PBE0 run on La2TaNbO8 [C2, #5], +1.6% equibiaxial strain in (100) finished: calculated smallest direct gap = 6.435 eV
MACE-MPA-0 (machine-learned potential) run on MoGeO4 [P-42_1m, #113] finished: shear modulus (Hill average) = 91.67 GPa, Young's modulus (Hill average) = 238.3 GPa, elastic constant C11 = 257.7 GPa, elastic constant C12 = 169.1 GPa, elastic constant C13 = 136.7 GPa, elastic constant C33 = 403.6 GPa
rVV10 run on ZrPt4Se8Te2 [P3m1, #156] finished: density = 8.236 g/cm³, mean distance to the nearest neighbour = 2.632 Å, lattice constant a = 3.868 Å, lattice constant c = 27.36 Å, mean distance from the Zr site to its 6 nearest neighbours = 2.826 Å
BEEF-vdW run on VCrPt6 [P4/mmm, #123], +1.5% equibiaxial strain in (001) finished: density of states within about 0.2 eV of the Fermi level = 1.059 states/eV per atom, spin polarisation near the Fermi level = 50.55 %, largest spin moment on one atom = 3.231 μB, mean in-plane stress, positive in tension = 3.749 GPa
r2SCAN meta-GGA run on LuCuO2 [R-3m], -1.6% uniaxial strain along [1-100] finished: volume = 14.5 Å³ per atom
r2SCAN meta-GGA run on CoNiAgSb4 [C2/m] finished: volume = 20.6 Å³ per atom
HSE06 hybrid DFT run on Cr4ZrSe8 [P-3m1, #164], in the ferromagnetic phase finished: largest spin moment on one atom = 3.067 μB
SCAN run on Sc4Sb3Se [Cmmm, #65] (remark: doubtful: it includes the strain energy of another functional's geometry) finished: formation energy = -1.22 eV per atom
r2SCAN+D3(BJ) run on C10H9N3 [P-1, #2], at 1.5 GPa finished: hole mass (harmonic mean over directions) = 2.459 m_e
MACE-MPA-0 (machine-learned potential) run on Pd6CoNi2Sn3 [C2/m, #12] finished: lowest optical phonon at the zone centre (negative if imaginary) = 56.94 cm⁻¹
HSE06 hybrid DFT run on rhombohedral LaAlO3, [1-100]–[11-20] shear strain: +3.6% finished: calculated smallest direct gap = 5.184 eV, energy relative to the unstrained cell = 4.806 meV/atom, shear stress = 4.376 GPa; vs experiment: unstrained LaAlO3 (perovskite, R-3c): band gap = 5.6 eV
HSEsol run on C2N2 [Pbca, #61], -2% equibiaxial strain in (001) finished: calculated band gap = 6.28 eV
r2SCAN meta-GGA run on ScTi3Si2 [Fmm2, #42] finished: density of states within about 0.2 eV of the Fermi level = 0.765 states/eV per atom
SOGGA11 run on Cu6Hf2TaAs6 [P-31m, #162] (remark: doubtful: it includes the strain energy of another functional's geometry) finished: formation energy = -0.46 eV per atom
r2SCAN-L run on VNb2S3Se3 [P3m1, #156] finished: magnetic moment = 0.13 μB per atom
vdW-DF-C09 run on LaAg3AuSi2 [Amm2, #38] (remark: doubtful: it includes the strain energy of another functional's geometry) finished: formation energy = -0.40 eV per atom
HSE06+D3(BJ) run on Lu2Br5 [P2_1/m, #11], under uniaxial strain of -1.5% in the [010] direction finished: calculated band gap = 0.00 eV
mBEEF run on VWSiC3 [P3m1, #156] finished: volume = 11.4 Å³ per atom
r2SCAN meta-GGA run on Cu3AsS4 [P-43m, #215], -2% equibiaxial strain in (111) finished: calculated band gap = 0.00 eV; vs experiment: unstrained Cu3AsS4 (phase not stated): band gap = 1.24 eV (298 K)
r2SCANh run on HfSn2TiS8 [C2/m, #12], +3.6% (001) biaxial strain, out-of-plane dimension fixed finished: calculated smallest direct gap = 0.771 eV
HSE06 hybrid DFT run on Ta4PdCu [P4/mmm, #123] (remark: doubtful) finished: density of states within about 0.2 eV of the Fermi level = 0.695 states/eV per atom
MACE-MPA-0 (machine-learned potential) run on CoAu2CuIn [P3m1, #156] finished: lowest optical phonon at the zone centre (negative if imaginary) = 52.09 cm⁻¹
GGA-PBEsol run on Ti4Mn2Rh4Au2Al3Ga [Fmm2, #42] finished: volume = 14.0 Å³ per atom
GGA-PBEsol run on CrMnSb2O8 [Cmmm] finished: volume = 10.9 Å³ per atom